Simulation summary

cubic perovskite KMgF3, neutral K vacancy (VK), 40-atom supercell; GGA-PBEsol (remark: doubtful); net spin magnetisation per cell 0.204 μ_B; largest on-site spin moment 0.006 μ_B
MgCdZnO3 [No. 4], neutral Mg vacancy (VMg), 24-atom supercell; GGA-PBEsol; net spin magnetisation per cell 2 μ_B; largest on-site spin moment 0.385 μ_B
ZnTe [No. 186], neutral Zn vacancy (VZn) (site 2 of 2), 32-atom supercell; PBE0 (remark: doubtful); net spin magnetisation per cell 0.500 μ_B; largest on-site spin moment 0.115 μ_B
ringwoodite (Mg2SiO4), Cu on the Mg site (CuMg), 1/16 substitution; GGA-PBE; net spin magnetisation per cell 1 μ_B; largest on-site spin moment 0.604 μ_B
LiF [Fm-3m], neutral F vacancy, 32-atom cell; GGA-PBE; net spin magnetisation per cell 1 μ_B; largest on-site spin moment 0.033 μ_B
rhombohedral BiFeO3 [R3c], neutral Bi vacancy, 40-atom cell; r²SCAN; net spin magnetisation per cell 1 μ_B; largest on-site spin moment 3.734 μ_B
Si2CO6 [No. 5], N on the O site (NO) (site 1 of 3), x_N = 4.17%; DFT-LDA; net spin magnetisation per cell 1 μ_B; largest on-site spin moment 0.513 μ_B
calcite-type LuBO₃, Zn atom occupying a B lattice site, x_Zn = 16.7%; GGA-PBEsol (remark: doubtful); net spin magnetisation per cell 1 μ_B
NaLaTi2O6 [No. 121], Nb on the Ti site (NbTi), x_Nb = 12.5%; GGA-PBEsol (remark: doubtful); net spin magnetisation per cell 0.320 μ_B; largest on-site spin moment 0.044 μ_B
cubic BaZrO3 [No. 221], vanadium on the Zr site, 1/8 substitution; optB88-vdW; net spin magnetisation per cell 1 μ_B; largest on-site spin moment 0.879 μ_B
w-AlN, Mg on the Al site (MgAl), 1/18 substitution; DFT-LDA; net spin magnetisation per cell 0.925 μ_B; largest on-site spin moment 0.236 μ_B
double perovskite Ba2NiMoO6 [Fm-3m], neutral Ba vacancy, 30-atom cell; r²SCAN (remark: doubtful: the moment doesn't fit the electron count, so bands are partly filled on this k-mesh); net spin magnetisation per cell 6.175 μ_B; largest on-site spin moment 1.607 μ_B